First-principles data

compound	space group	method	result
ordered CsSn0.5Ge0.5I3	Cm	r2SCAN with spin-orbit coupling	αR (CBM, r2SCAN) 2.25 eV Å; single-axis share of the spin texture at the conduction band minimum in r²SCAN 82 %; r2SCAN overall share of conduction-band-edge spins along a single axis 70 %; valley splitting at the valence band maximum (r2SCAN) 0.000 meV
chalcopyrite ZnSiAs2	I-42d	r2SCAN with spin-orbit coupling	αR (CBM, r2SCAN) 0.04 eV Å; valley splitting at the valence band maximum (r2SCAN) 0.000 meV